When tetragonal CsAuBr3 perovskite in I4/mmm is calculated with r2SCAN+D4, the hole mass (harmonic mean over directions) is 0.141 m_e.
We ran PBEsol on TiSiC2 in P3m1 (+2% uniaxial strain along [0001], other dimensions held) and found that its hole mass (harmonic mean over directions) is 0.382 m_e, its energy relative to the unstrained cell is 2.744 meV/atom and its uniaxial stress, positive in tension is 3.970 GPa.
When Al2PAs in P-4m2 (+1% biaxial strain in the (001) plane) is calculated with PBE+D3(BJ), the hole mass (harmonic mean over directions) is 0.289 m_e, the energy relative to the unstrained cell is 1.542 meV/atom and the mean in-plane stress, positive in tension is 1.147 GPa.
When Sr2ZnN2 in I4/mmm is calculated with PBEsol (remark: doubtful), the hole mass (harmonic mean over directions) is 0.740 m_e.
We ran PBE on B1 magnesium selenide and found that its hole mass (harmonic mean over directions) is 0.356 m_e.
When Sc2InAlN4 in R3m is calculated with PBE, the hole mass (harmonic mean over directions) is 0.613 m_e.
When InBPSb in R3m (+1.5% biaxial strain in the (0001) plane) is calculated with vdW-DF-C09, the hole mass (harmonic mean over directions) is 0.133 m_e, the energy relative to the unstrained cell is 4.796 meV/atom and the mean in-plane stress, positive in tension is 2.250 GPa.
We ran PBE on GaBP2 in P3m1 and found that its hole mass (harmonic mean over directions) is 0.325 m_e.
When disilicon dinitride oxide in Cmc2_1 (at 8 GPa) is calculated with r2SCAN, the hole mass (harmonic mean over directions) is 1.559 m_e.
We ran r2SCAN on Ga2AlN3 in I-4m2 and found that its hole mass (harmonic mean over directions) is 0.489 m_e.
When zinc-blende AlP in F-43m is calculated with r2SCAN+D4, the hole mass (harmonic mean over directions) is 0.368 m_e.
In the lab, ZnS (zincblende, F-43m) at ambient pressure shows a hole mass of 0.59 m_e (300 K). When cubic zinc sulphide (at 3 GPa) is calculated with WC, the hole mass (harmonic mean over directions) is 0.355 m_e.
We ran revPBE on rocksalt lithium fluoride (remark: doubtful) and found that its hole mass (harmonic mean over directions) is 2.376 m_e.
We ran LDA on vacancy-ordered double perovskite Cs2SnCl6 in Fm-3m (+1% biaxial strain in the (001) plane, other dimensions held) (remark: doubtful) and found that its hole mass (harmonic mean over directions) is 1.834 m_e.
We ran PBEsol on B2NP in P-4m2 and found that its hole mass (harmonic mean over directions) is 0.300 m_e, its shear modulus (Hill average) is 212.3 GPa, its Young's modulus (Hill average) is 490.2 GPa, its elastic constant C11 is 523.3 GPa and its elastic constant C12 is 52.76 GPa.
When cubic barium chloride is calculated with PBEsol, the hole mass (harmonic mean over directions) is 1.145 m_e, the shear modulus (Hill average) is 12.94 GPa, the Young's modulus (Hill average) is 34.41 GPa, the elastic constant C11 is 56.18 GPa and the elastic constant C12 is 22.41 GPa.
When hexagonal lithium phosphide in P6_3/mmc (+2% biaxial strain in the (11-20) plane) is calculated with PBEsol, the hole mass (harmonic mean over directions) is 0.576 m_e, the shear modulus (Hill average) is 32.58 GPa, the Young's modulus (Hill average) is 75.18 GPa, the energy relative to the unstrained cell is 3.165 meV/atom and the mean in-plane stress, positive in tension is 1.877 GPa.
When tetragonal lithium indium oxide is calculated with PBE, the hole mass (harmonic mean over directions) is 1.055 m_e.
We ran r2SCAN+D3(BJ) on rutile germania in P4_2/mnm (at 6 GPa) and found that its hole mass (harmonic mean over directions) is 1.265 m_e.
We ran r2SCAN on rock-salt CsH in Fm-3m and found that its hole mass (harmonic mean over directions) is 0.755 m_e.
When InPS4 in I-4 is calculated with r2SCAN, the hole mass (harmonic mean over directions) is 0.812 m_e.
When Cu4IBr3 in P-43m is calculated with GFN1-xTB (tight binding), the hole mass (harmonic mean over directions) is 1.649 m_e, the shear modulus (Hill average) is 13.24 GPa, the Young's modulus (Hill average) is 36.55 GPa, the highest zone-centre vibration of the computed cell is 190.2 cm⁻¹, the energy of mixing from CuBr and CuI in the F-43m structure is 3.043 meV/atom and the Poisson's ratio (Hill average) is 0.380.
In the lab, BeF2 (amorphous) shows a Poisson's ratio of 0.147 (298 K). We ran PBEsol on α-quartz BeF2 in P3121 (remark: doubtful) and found that its hole mass (harmonic mean over directions) is 6.060 m_e and its Poisson's ratio (Hill average) is 0.077.
When O3-sodium cobalt oxide in R-3m (-0.5% biaxial strain in the (0001) plane) is calculated with LDA (VWN) (remark: doubtful), the hole mass (harmonic mean over directions) is 3.672 m_e.